Computed values

K4CrAsP2 (I4/m) by r2SCAN+rVV10 => net magnetic moment μ 0.2 μ_B/atom
ScCuSn (No. 216) by DFT (PBE) => net magnetic moment μ 0.0 μ_B/atom
Te2Br (No. 44) by r2SCAN+rVV10 => net magnetic moment μ 0.0 μ_B/atom
RbFeO2 (No. 166) by r2SCAN+U => net magnetic moment μ 0.0 μ_B/atom
La3AcN2Te3 (Cm) by r2SCANh => net magnetic moment μ 0.0 μ_B/atom
NaBa2IrO6 (No. 225) by r2SCAN meta-GGA => net magnetic moment μ 0.0 μ_B/atom
KB2H7 (No. 5) by r2SCAN meta-GGA => net magnetic moment μ 0.0 μ_B/atom
NH3S2Cl2 (No. 1) by r2SCAN+D4 => net magnetic moment μ 0.0 μ_B/atom
GdH2Cl (No. 166) by r2SCAN+rVV10 => net magnetic moment μ 0.0 μ_B/atom
ScPdAs (No. 216) by r2SCAN meta-GGA => net magnetic moment μ 0.0 μ_B/atom
Cs2AgP7 (No. 1) by r2SCAN meta-GGA => net magnetic moment μ 0.0 μ_B/atom
AlOF (No. 59) by r2SCAN+rVV10 => net magnetic moment μ 0.0 μ_B/atom